DFT results

| Formula | Space group | System | Functional | Result |
|---|---|---|---|---|
| ordered Sn₀.₁₂₅Si₀.₈₇₅ | #146 | lattice fixed to that of GeSi₇ | vdW-DF-cx | DOS within ~0.2 eV of E_F 0.106 states/eV per atom |
| Si₅CGe₄ | #160 | -3% strain along [0001], no Poisson relaxation | OFR2 | DOS within ~0.2 eV of E_F 0.062 states/eV per atom |
| Ga₂YLaSi₂ | #164 | - | WC | DOS within ~0.2 eV of E_F 0.230 states/eV per atom |
| Ga₃Fe₂Mn | #65 | - | HSE03 | DOS within ~0.2 eV of E_F 0.360 states/eV per atom; DOS spin polarization near E_F -45.10 %; largest local magnetic moment (spin contribution) 4.051 Bohr magnetons |
| CuV₃ | #65 | - | DFT (r2SCAN) | DOS within ~0.2 eV of E_F 0.883 states/eV per atom; average v_F 3.413 10⁵ m/s |
| NbTa₂AsSb₂ | #38 | - | HSE12s | DOS within ~0.2 eV of E_F 0.158 states/eV per atom; shear modulus (VRH average) 93.31 GPa; Young's modulus (Voigt–Reuss–Hill average) 233.8 GPa; Poisson's ratio from the Hill-averaged bulk and shear moduli 0.253; polycrystalline longitudinal elastic wave velocity v_l 5.079 km/s; polycrystalline transverse sound velocity 2.921 km/s |
| Y4AsP2Te | Cmmm | on the lattice of Sc4AsP2Te | r2SCAN+SOC | DOS within ~0.2 eV of E_F 0.175 states/eV per atom |
| GaSb | R-3m | +2% uniaxial strain along [0001], other dimensions held | BEEF-vdW | DOS within ~0.2 eV of E_F 0.063 states/eV per atom; E_strain 3.047 meV atom⁻¹; longitudinal stress in uniaxial tension (+) or compression (−) 1.642 GPa |